Calculated properties

We ran r2SCAN ΔSCF on r2SCAN+rVV10 geometries on an N atom (bonded to 2 C and Al) of intact adsorbed Al(NMe2)3 on a-SiO2 (4.1 OH/nm²) (adsorbed at an areal density of 0.69/nm²) (remark: its lab check passed, but had no case like this; one small patch, and a learned potential made the glass; the surface is metastable, as it has a lower form; at best metastable, as a reacted form is lower) and found that its nitrogen 1s ionisation energy referred to the adsorbate-free surface's vacuum level after calibration against a single measured line is 403.30 eV.
We ran r²SCAN on an In atom (with a share of the trapped electrons; neighbours O at 2.11, 2.15, 2.29 and 2.42 Å; nearest metal Zn at 2.61 Å; 2.18 Å from the defect) at an O vacancy holding one H (charge -1; as H on metal; the missing O was bonded to 1 In, 1 Ga and 1 Zn; nearest metals Zn at 1.5 Å, Ga at 1.9 Å, In at 2.2 Å, Zn at 2.7 Å and In at 3.1 Å) in amorphous InGaZnO4 of low density (5.24 g/cm³) (remark: not checked against measurements; a learned potential made the glass; metals trap two of the electrons, and in HSE06 such forms are almost never as stable as charge +1; without the cell's charged background, about 0.2 eV higher per unit of positive charge; with the core hole its sign may differ) and found that its In 1s BE shift (initial state only) vs. mean In BE of the defect-free film is 0.19 eV and its initial-state In 1s core-level binding energy shift relative to the same atom in the defect-free structure is -0.40 eV.